Simulation summary

We ran r²SCAN on SrGd2O4 in Pnma and found that its single-axis rms displacement u_rms (Sr, 0 K) is 0.041 Å, its single-axis rms displacement u_rms (Gd, 0 K) is 0.031 Å and its single-axis rms displacement u_rms (O, 0 K) is 0.059 Å.
We ran r²SCAN on cubic Mn₃Co₂₀B₆ in Fm3̄m and found that its single-axis rms displacement u_rms (Mn, 0 K) is 0.042 Å, its single-axis rms displacement u_rms (Co, 0 K) is 0.039 Å and its single-axis rms displacement u_rms (B, 0 K) is 0.060 Å.
We ran r²SCAN on monoclinic Na₄B₂O₅ in C2/c and found that its single-axis rms displacement u_rms (Na, 0 K) is 0.065 Å, its single-axis rms displacement u_rms (B, 0 K) is 0.055 Å and its single-axis rms displacement u_rms (O, 0 K) is 0.063 Å.
When TiSn3O8 in Immm is calculated with r²SCAN, the single-axis rms displacement u_rms (Ti, 0 K) is 0.039 Å, the single-axis rms displacement u_rms (Sn, 0 K) is 0.030 Å and the single-axis rms displacement u_rms (O, 0 K) is 0.053 Å.
We ran r²SCAN on hexagonal LaNi₄B in P6/mmm and found that its single-axis rms displacement u_rms (La, 0 K) is 0.036 Å, its single-axis rms displacement u_rms (Ni, 0 K) is 0.043 Å and its single-axis rms displacement u_rms (B, 0 K) is 0.058 Å.
We ran r²SCAN+U on trigonal Ba₃MnSb₂O₆ in P3̄m1 and found that its single-axis rms displacement u_rms (Ba, 0 K) is 0.038 Å, its single-axis rms displacement u_rms (Mn, 0 K) is 0.043 Å, its single-axis rms displacement u_rms (Sb, 0 K) is 0.034 Å and its single-axis rms displacement u_rms (O, 0 K) is 0.065 Å.
We ran r²SCAN on rhombohedral La₃ScO₆ in R3̄ and found that its single-axis rms displacement u_rms (La, 0 K) is 0.033 Å, its single-axis rms displacement u_rms (Sc, 0 K) is 0.042 Å and its single-axis rms displacement u_rms (O, 0 K) is 0.059 Å.
We ran r²SCAN+rVV10 on monoclinic Ba₂P₇Cl in P2₁/m and found that its single-axis rms displacement u_rms (Ba, 0 K) is 0.043 Å, its single-axis rms displacement u_rms (P, 0 K) is 0.055 Å and its single-axis rms displacement u_rms (Cl, 0 K) is 0.071 Å.
We ran r²SCAN on rhombohedral CaSc₃(BO₃)₄ in R32 and found that its single-axis rms displacement u_rms (Ca, 0 K) is 0.055 Å, its single-axis rms displacement u_rms (Sc, 0 K) is 0.044 Å, its single-axis rms displacement u_rms (B, 0 K) is 0.054 Å and its single-axis rms displacement u_rms (O, 0 K) is 0.060 Å.
When monoclinic Ga₂Se₂S in Cc is calculated with r²SCAN, the single-axis rms displacement u_rms (Ga, 0 K) is 0.045 Å, the single-axis rms displacement u_rms (Se, 0 K) is 0.046 Å and the single-axis rms displacement u_rms (S, 0 K) is 0.052 Å.
We ran r²SCAN on triclinic CeHf₇O₁₆ in P1̄ and found that its single-axis rms displacement u_rms (Ce, 0 K) is 0.029 Å, its single-axis rms displacement u_rms (Hf, 0 K) is 0.027 Å and its single-axis rms displacement u_rms (O, 0 K) is 0.054 Å.
When orthorhombic Tb₃GaO₆ in Cmc2₁ is calculated with r²SCAN, the single-axis rms displacement u_rms (Tb, 0 K) is 0.030 Å, the single-axis rms displacement u_rms (Ga, 0 K) is 0.036 Å and the single-axis rms displacement u_rms (O, 0 K) is 0.054 Å.
When tetragonal ordered Mg₀.₉₃₇₅Zn₀.₀₆₂₅O in P4/mmm is calculated with r²SCAN, the single-axis rms displacement u_rms (Mg, 0 K) is 0.047 Å, the single-axis rms displacement u_rms (Zn, 0 K) is 0.039 Å and the single-axis rms displacement u_rms (O, 0 K) is 0.051 Å.
We ran r²SCAN on trigonal Eu₂H₃Br in P3̄m1 and found that its single-axis rms displacement u_rms (Eu, 0 K) is 0.038 Å, its single-axis rms displacement u_rms (H, 0 K) is 0.148 Å and its single-axis rms displacement u_rms (Br, 0 K) is 0.048 Å.
We ran r²SCAN+rVV10 on monoclinic CH₃KO₄S in P2₁/c and found that its single-axis rms displacement u_rms (K, 0 K) is 0.063 Å, its single-axis rms displacement u_rms (H, 0 K) is 0.164 Å, its single-axis rms displacement u_rms (C, 0 K) is 0.083 Å, its single-axis rms displacement u_rms (O, 0 K) is 0.072 Å and its single-axis rms displacement u_rms (S, 0 K) is 0.050 Å.
We ran r²SCAN on MgPdF6 in R-3 and found that its single-axis rms displacement u_rms (Mg, 0 K) is 0.052 Å, its single-axis rms displacement u_rms (Pd, 0 K) is 0.033 Å and its single-axis rms displacement u_rms (F, 0 K) is 0.062 Å.
When monoclinic BaSr₂Mn₂Si₄O₁₄ in C2 is calculated with r²SCAN+U, the single-axis rms displacement u_rms (Ba, 0 K) is 0.037 Å, the single-axis rms displacement u_rms (Sr, 0 K) is 0.039 Å, the single-axis rms displacement u_rms (Mn, 0 K) is 0.039 Å, the single-axis rms displacement u_rms (Si, 0 K) is 0.041 Å and the single-axis rms displacement u_rms (O, 0 K) is 0.057 Å.
When KNaS2O7 in P-1 is calculated with r²SCAN, the single-axis rms displacement u_rms (K, 0 K) is 0.067 Å, the single-axis rms displacement u_rms (Na, 0 K) is 0.073 Å, the single-axis rms displacement u_rms (S, 0 K) is 0.049 Å and the single-axis rms displacement u_rms (O, 0 K) is 0.070 Å.
We ran r²SCAN on cubic Zn₄P₆N₁₂Se in I4̄3m and found that its single-axis rms displacement u_rms (Zn, 0 K) is 0.041 Å, its single-axis rms displacement u_rms (P, 0 K) is 0.036 Å, its single-axis rms displacement u_rms (N, 0 K) is 0.050 Å and its single-axis rms displacement u_rms (Se, 0 K) is 0.039 Å.
When rhombohedral Sr₆CaHf(BO₃)₆ in R3̄ is calculated with r²SCAN, the single-axis rms displacement u_rms (Sr, 0 K) is 0.042 Å, the single-axis rms displacement u_rms (Ca, 0 K) is 0.047 Å, the single-axis rms displacement u_rms (Hf, 0 K) is 0.029 Å, the single-axis rms displacement u_rms (B, 0 K) is 0.053 Å and the single-axis rms displacement u_rms (O, 0 K) is 0.061 Å.
When Sr2Sn3O8 in P63mc is calculated with r²SCAN, the single-axis rms displacement u_rms (Sr, 0 K) is 0.040 Å, the single-axis rms displacement u_rms (Sn, 0 K) is 0.032 Å and the single-axis rms displacement u_rms (O, 0 K) is 0.056 Å.
We ran r²SCAN on rhombohedral WTeO₆ in R3̄ and found that its single-axis rms displacement u_rms (W, 0 K) is 0.025 Å, its single-axis rms displacement u_rms (Te, 0 K) is 0.027 Å and its single-axis rms displacement u_rms (O, 0 K) is 0.055 Å.
When Rb5SiO4(OH) in C2/m is calculated with r²SCAN, the single-axis rms displacement u_rms (Rb, 0 K) is 0.051 Å, the single-axis rms displacement u_rms (H, 0 K) is 0.169 Å, the single-axis rms displacement u_rms (Si, 0 K) is 0.046 Å and the single-axis rms displacement u_rms (O, 0 K) is 0.070 Å.
We ran r²SCAN+U on ludwigite Ni₅SnO₄(BO₃)₂ and found that its single-axis rms displacement u_rms (Ni, 0 K) is 0.038 Å, its single-axis rms displacement u_rms (Sn, 0 K) is 0.030 Å, its single-axis rms displacement u_rms (B, 0 K) is 0.050 Å and its single-axis rms displacement u_rms (O, 0 K) is 0.052 Å.